Computed values

We ran r2SCAN ΔSCF on r2SCAN+rVV10 geometries on a Br atom (no bond to the surface; accepting 3 H bonds from N) of reacted HBr (split into Br (with no bond to the surface) and H (on N)) on β-Si3N4(0001) with 6.0 Si-H and 6.0 NH per nm² (surface concentration Γ = 0.67 nm⁻²) (remark: not checked against measurements; other products may be lower) and found that its Br 3d5/2 binding energy minus that of Br bonded to H in gaseous HBr is -5.90 eV, its initial-state contribution to the bromine 3d5/2 chemical shift from bromine bonded to hydrogen in HBr vapour is -3.64 eV and its Br 3d5/2 core-level shift minus its initial-state part, relative to Br bonded to H in gas-phase HBr is -2.26 eV. We ran r2SCAN ΔSCF on r2SCAN+rVV10 geometries on a Br atom (no bond to the surface; accepting 2 H bonds from O) of reacted HBr (split into Br (with no bond to the surface) and H (on O)) on hydroxylated anatase TiO2(001) surface (4.7 terminal OH/nm²) (surface concentration Γ = 0.78 nm⁻²) (remark: not checked against measurements; the real surface's full reconstruction is left out; other products may be lower) and found that its Br 3d5/2 binding energy minus that of Br bonded to H in gaseous HBr is -4.53 eV, its initial-state contribution to the bromine 3d5/2 chemical shift from bromine bonded to hydrogen in HBr vapour is -2.30 eV and its Br 3d5/2 core-level shift minus its initial-state part, relative to Br bonded to H in gas-phase HBr is -2.23 eV.